DFT results

According to rev-vdW-DF2, the band of the antisymmetric Si-C stretch of CH3 bonded to Si (mixed with the rock of CH3 bonded to Si; 5 modes per cell) on amorphous SiO$_2$ bearing 2.1 O-bound trimethylsilyl (TMS) groups and 2.1 OH per square nanometer (A$_{cell}$ = 1.5 nm²) (remark: one small patch, and a learned potential made the glass) has a mean bond distance of the stretching bonds of 1.871 Å.

According to rev-vdW-DF2, the band of the Si-N stretch of NH2 bonded to Si (mixed with the motion of the slab's own bonds; 5 modes per cell) at the reacting site before the step Mo(CO)6 → Mo(CO)5* + CO on β-Si$_3$N$_4$(0001) surface terminated with 6.0 NH$_2$ and 6.0 NH per nm² (A$_{cell}$ = 1.5 nm²) has a mean bond distance of the stretching bonds of 1.741 Å.

According to rev-vdW-DF2, the band of the Ga-O stretch of OH bonded to Ga and In (2 modes per cell) at the reacting site after the step O-GaMe2* + H2O → O-GaMe(OH)* + CH4 (earlier: GaMe3 binds at O-H and loses Me as CH4) on amorphous InGaZnO$_4$ with 6.9 OH/nm² (A$_{cell}$ = 1.2 nm²) (remark: one small patch, and a learned potential made the glass; the product may have lower forms) has a mean bond distance of the stretching bonds of 1.920 Å.

According to rev-vdW-DF2, the band of the Si-O stretch of O bonded to Hf and Si (mixed with the bend of OH bonded to Si; one mode per cell) at the reacting site after the step O-H* + HfCl4 → O-HfCl3* + HCl on OH-modified Si(111) with one Si–OH bond at every surface Si atom (A$_{cell}$ = 1.2 nm²) (remark: an idealized termination; the product may have lower forms) has a mean bond distance of the stretching bonds of 1.661 Å.